DFT results

Compound & System & Theory & Remark & Result \\
\hline
bare Ru(0001) & C atom (bonded to 3 H and C; one of 3 alike) of intact adsorbed tBuOH, coverage 0.99 per nm² & r2SCAN ΔSCF on r2SCAN+rVV10 geometries & not checked against measurements & core-level C 1s binding-energy shift (relative to C bonded to 3 H and C in gaseous tBuOH, after adding the adsorbate-free surface's work function) -0.82 eV; initial-state part of the C 1s shift (relative to C bonded to 3 H and C in gaseous tBuOH, after adding the adsorbate-free surface's work function) 1.51 eV; final-state (screening) part of the C 1s shift (relative to C bonded to 3 H and C in gaseous tBuOH, after adding the adsorbate-free surface's work function) -2.33 eV \\
pristine (10-10) facet of β-phase Si3N4 & C atom (bonded to 3 H and Si; C-Si 1.86 Å) of intact adsorbed SiMe3Cl, surface coverage 0.76 nm⁻² & HSE06 ΔSCF on r2SCAN+rVV10 geometries & not checked against measurements; at best metastable, as a reacted form is lower & shift of the carbon 1s binding energy from that of carbon bonded to 3 H and one Si in trimethylsilyl chloride vapour 0.89 eV \\
hydroxylated α-cristobalite SiO2(101) (single silanols, 4.9 OH/nm²) & C atom (in C8H17FeN2; bonded to H, N and 2 C; one of 2 alike) of the adsorbed product of the step O-H* + Fe(iPr-amd)2 → O-Fe(iPr-amd)* + HiPr-amd (iPr-amd = N,N'-diisopropylacetamidinato), surface coverage 0.61 nm⁻² & HSE06 ΔSCF on r2SCAN+rVV10 geometries & not checked against measurements; the product may have lower forms; less sure, as electrons probably drifted into a level that the hole pulls down & C 1s BE shift from C with 4 bonded H neighbors in CH4 vapor 0.11 eV \\
clean cubic TaN(100) in a distorted geometry & C atom (bonded to 3 H and Al, and to Ta of the surface) of intact adsorbed AlMe2(OiPr), surface coverage 0.65 nm⁻² & PBEsol ΔSCF on r2SCAN+rVV10 geometries & not checked against measurements; the thin slab distorts; the surface is metastable, as it has a lower form; the slab is probably too thin, so it may be 0.4 eV off & core-level C 1s binding-energy shift (relative to C bonded to 3 H and Al in gaseous AlMe2(OiPr), 1.95 Å from its heavy neighbour, after adding the adsorbate-free surface's work function) -1.63 eV \\
pristine Mo(110) & C atom (bonded to 2 H, N and C; one of 4 alike) of intact adsorbed SiH2(NEt2)2, surface coverage 0.65 nm⁻² & RPBE ΔSCF on r2SCAN+rVV10 geometries & not checked against measurements; at best metastable, as a reacted form is lower & core-level C 1s binding-energy shift (relative to C bonded to 2 H, N and C in gaseous SiH2(NEt2)2, after adding the adsorbate-free surface's work function) -0.90 eV \\
pristine W(110) & C atom (in C6H6N; bonded to H and 2 C, and to W of the surface; C-C 1.46 to 1.47 Å, C-surface W 2.18 Å; one of 3 alike) of the adsorbed product of the step aniline → NHPh* + H* (aniline dissociates at a bond to H), surface coverage 0.88 nm⁻² & r2SCAN ΔSCF on r2SCAN+rVV10 geometries & not checked against measurements; the product may have lower forms & core-level C 1s binding-energy shift (relative to C bonded to H and 2 C in gaseous aniline, C-C 1.39 to 1.40 Å, after adding the adsorbate-free surface's work function) -1.02 eV; initial-state part of the C 1s shift (relative to C bonded to H and 2 C in gaseous aniline, C-C 1.39 to 1.40 Å, after adding the adsorbate-free surface's work function) 1.73 eV; final-state (screening) part of the C 1s shift (relative to C bonded to H and 2 C in gaseous aniline, C-C 1.39 to 1.40 Å, after adding the adsorbate-free surface's work function) -2.75 eV \\
hydroxylated monoclinic HfO2(001), with 7.6 bridging OH per nm² & C atom (in C9H21O3Ti; bonded to 3 H and C; one of 6 alike) of the adsorbed product of the step O-H* + Ti(OiPr)4 → O-Ti(OiPr)3* + iPrOH, coverage 0.95 per nm² & PBEsol ΔSCF on r2SCAN+rVV10 geometries & not checked against measurements; the product may have lower forms & core-level C 1s binding-energy shift (relative to C bonded to 3 H and C in gaseous Ti(OiPr)4) -0.40 eV \\
clean (110)-oriented GaAs surface & C atom (in C6H18N3Ti; bonded to 3 H and N; one of 6 alike) of the adsorbed product of the step Ti(NMe2)4 → Ti(NMe2)3* + NMe2*, surface coverage 0.74 nm⁻² & PBEsol ΔSCF on r2SCAN+rVV10 geometries & not checked against measurements; the product may have lower forms & ΔBE(C 1s) referenced to C with 3 H neighbors and one N neighbor in gaseous Ti(NMe2)4, 8-atom average -0.08 eV \\
Ir(111)-(2×2)-O (θ = 1/4, fcc sites) & C atom (in C10H28N5Ta; bonded to N, and to 3 Ir of the surface) of reacted Ta(NMe2)5 (split into C10H28N5Ta (on Ir and O) and 2 × H (on Ir)), surface coverage 0.98 nm⁻² & PBEsol ΔSCF on r2SCAN+rVV10 geometries & not checked against measurements; other products may be lower & C 1s BE shift (adsorbate-free surface WF added, ref. C bonded to 3 H and N in PDMAT gas) -0.01 eV \\
pristine (0001) facet of hexagonal-phase La2O3 & C atom (bonded to H and 2 C; one of 3 alike) of intact adsorbed pyridine, surface coverage 0.83 nm⁻² & PBEsol ΔSCF on r2SCAN+rVV10 geometries & not checked against measurements; a little less sure, as it converged slowly & ΔEB(C 1s) vs. C bonded to H and 2 C in pyridine gas, averaged over 3 such atoms -0.55 eV \\
hydroxylated (0001) surface of wurtzite ZnO with 5.6 bridging OH groups per nm² & C atom (bonded to H, N and C; one of 2 alike) of intact adsorbed pyridine, surface coverage 0.92 nm⁻² & r2SCAN ΔSCF on r2SCAN+rVV10 geometries & not checked against measurements; the slab has an unscreened polarization field; a bond of the surface opens; less sure, as electrons probably drifted into a level that the hole pulls down & C 1s CLS vs. C bound to H, N and another C in gas-phase C5H5N -1.56 eV; final-state (screening) part of the C 1s shift (relative to C bonded to H, N and C in gaseous pyridine) -1.76 eV \\
OH-terminated m-ZrO2(-111) (4.5 bridging OH nm⁻²) & C atom (bonded to 3 H and C; one of 6 alike) of intact adsorbed SiH2(NHtBu)2, surface coverage 0.75 nm⁻² & r2SCAN ΔSCF on r2SCAN+rVV10 geometries & not checked against measurements; a bond of the surface opens & core-level C 1s binding-energy shift (relative to C bonded to 3 H and C in gaseous SiH2(NHtBu)2) -0.83 eV; initial-state part of the C 1s shift (relative to C bonded to 3 H and C in gaseous SiH2(NHtBu)2) 0.17 eV; final-state (screening) part of the C 1s shift (relative to C bonded to 3 H and C in gaseous SiH2(NHtBu)2) -1.00 eV \\
clean (11-20) surface of the 4H polytype of SiC & C atom (bonded to O and 2 C, and to C of the surface; one of 2 alike) of intact adsorbed acetylacetone (enol), surface coverage 0.93 nm⁻² & r2SCAN ΔSCF on r2SCAN+rVV10 geometries & not checked against measurements; at best metastable, as a reacted form is lower & C 1s BE shift vs. C bound to O and 2 C in Hacac vapor, r(C–O) 1.25 Å, r(C–C) 1.43–1.50 Å -1.03 eV; initial-state part of the C 1s shift (relative to C bonded to O and 2 C in gaseous Hacac, C-O 1.25 Å, C-C 1.43 to 1.50 Å) 0.90 eV; final-state (screening) part of the C 1s shift (relative to C bonded to O and 2 C in gaseous Hacac, C-O 1.25 Å, C-C 1.43 to 1.50 Å) -1.93 eV \\
Si(100)-(2×1), with one OH and one H on each dimer, and every OH on the same side of the row & C atom (bonded to 3 H and C; one of 4 alike) of intact adsorbed Hf(NEtMe)4, coverage 0.42 per nm² & r2SCAN ΔSCF on r2SCAN+rVV10 geometries & not checked against measurements; the surface is metastable, as it has a lower form; at best metastable, as a reacted form is lower & C 1s BE shift referenced to C attached to 3 H and one C in TEMAHf vapor -0.64 eV; C 1s initial-state shift with respect to C bound to 3 H and C in the gas-phase Hf(NEtMe)4 molecule 0.11 eV; final-state (screening) contribution to the C 1s core-level shift relative to C bonded to 3 H and C in gaseous Hf(NEtMe)4 -0.75 eV \\
GaN(0001) with 0.75 ML NH2 and 0.25 ML NH3 together capping every top Ga atom & C atom (in CHO2, which has no bond to the surface; bonded to H and 2 O) of reacted HCOOH (split into CHO2 (with no bond to the surface) and H (on N)), surface coverage 0.95 nm⁻² & r2SCAN ΔSCF on r2SCAN+rVV10 geometries & not checked against measurements; the slab has an unscreened polarization field; other products may be lower; less sure, as electrons probably drifted into a level that the hole pulls down & C 1s XPS chemical shift with respect to C bound to H and 2 O in gas-phase HCOOH -4.08 eV; final-state (screening) contribution to the C 1s binding-energy shift relative to C bonded to H and 2 O in gaseous HCOOH -1.81 eV \\
SiO2 on the polar faces of 4H-SiC (model 4) & C atom (bonded to 1 H at 1.08 Å and 3 C at 1.64 to 1.65 Å; 0.9 Å from the defect's centre; 0.9 Å into the 4H-SiC from the interface at the Si face (0001) of 4H-SiC) at a regular C-C bond with added F (charge -1; 0.2 Å into the 4H-SiC from the interface at the Si face (0001) of 4H-SiC) in a stack & r2SCAN ΔSCF on HSE06 geometries & atoms' shifts narrowly missed their lab check; one small model of the interface; the passivant doesn't stay bonded at the defect & C 1s chemical shift relative to the same atom in the absence of the defect -0.61 eV \\